When TaW (Cmmm) is calculated with DFT (r2SCAN), the ΔEf is -0.06 eV/atom.
We ran DFT (r2SCAN) on Si₄TiW (Cmme) and found that its ΔEf is -0.34 eV/atom.
When InLiTe₂ (R3m) is calculated with DFT-PBE, the V/N is 33.8 Å3/atom.
We ran PET-MAD-S 1.6 (machine-learned potential) on FHg₂N (R3m) and found that its wavenumber of the lowest-lying optical phonon at the Brillouin zone centre (negative if imaginary) is 20.21 cm^-1.
We ran r2SCAN+D3(BJ) on AsBi₄IO₄ (C2/m) (+1.5% uniaxial strain along [001], other dimensions held) and found that its computed minimum direct band gap is 0.644 eV.
When HfNbTi2Si4 (Pmmm) is calculated with DFT-PBEsol, the V/N is 15.2 Å3/atom.
When ordered Sn₀.₅Ge₀.₅ (R3̄m) is calculated with rev-vdW-DF2, the V/N is 30.7 Å3/atom.
When CdNi₃O₄ (Pm3̄m) (+1% uniaxial strain along [111]) is calculated with DFT-PBEsol, the lattice parameter a is 4.298 Å, the density is 7.374 g/cm3, the mean distance to the closest neighbouring atom is 2.149 Å, the minimum distance from Ni to its nearest neighbors is 2.149 Å, the largest Ni–ligand distance in the first coordination shell is 2.149 Å and the avg. transverse strain εT is -0.427 %.
In the lab, SrCuO2 (phase not stated) shows an optical gap of 1.8 eV. When infinite-layer SrCuO2 (P4/mmm) is calculated with DFT-PBE, the computed band gap Eg is 0.00 eV.
We ran DFT-PBE on AgO₃Y (P6₃cm) and found that its ΔEf is -1.80 eV/atom.
When benitoite-type BaO₉Si₃Zr (-4.5% biaxial strain in the (0001) plane) is calculated with PET-MAD-S 1.6+D3(BJ) (machine-learned potential), the V/N is 13.5 Å3/atom.
When ordered Sc₀.₅In₀.₅N (R3̄m) is calculated with DFT (r2SCAN) (remark: without LO-TO splitting), the maximum zone-center phonon frequency (no LO-TO splitting) is 600 cm^-1.
When HgMgO₃Sn (Pmm2) (at 12 GPa) is calculated with DFT (r2SCAN), the lattice parameter a is 3.195 Å, the b-axis length is 14.57 Å, the lattice constant c is 3.231 Å, the density is 8.646 g/cm3 and the mean distance to the closest neighbouring atom is 2.088 Å.
We ran rev-vdW-DF2 on ordered Sn₀.₂₅Ge₀.₇₅Se₀.₅Te₀.₅ (Pm) (-2% biaxial strain in the (001) plane) and found that its largest Se–ligand distance in the first coordination shell is 3.089 Å and its εzz (z normal to the (001) plane) is 0.185 %.
When GeSi₂ (C2/m) (-3% biaxial strain in the (001) plane) is calculated with PET-MAD-S 1.6 (machine-learned potential), the wavenumber of the lowest-lying optical phonon at the Brillouin zone centre (negative if imaginary) is 107.5 cm^-1.
We ran DFT-PBEsol on rutile O₂Ti and found that its E − E(P6222) is -106.2 meV atom⁻¹.